Calculated properties

According to PW91, a Pb_Ga center (site 1 of 2) in hexagonal Ga2AlN3 (P63mc) (1 in every 12 substituted) (remark: doubtful: it includes the strain energy of another functional's geometry) has a substitutional energy of 4.05 eV.

According to PW91, an Au_Cu center in tetragonal copper ferrite (CuFe2O4) (I41/amd) (1 in every 4 substituted) (remark: doubtful: it includes the strain energy of another functional's geometry) has a substitutional energy of 2.71 eV.

According to GGA-PBEsol, a Ga_Si center (site 3 of 5) in orthorhombic W4GeSi7 (Amm2) (1 in every 14 substituted) (remark: doubtful: it includes the strain energy of another functional's geometry) has a substitutional energy of 0.54 eV.

At the MACE-MPA-0+D3(BJ) (machine-learned potential) level, S substituting for Se (next to 2 Mo and 1 W) in WMoSe4 (Pmma) (1 in 16) shows a substitutional energy of -0.38 eV.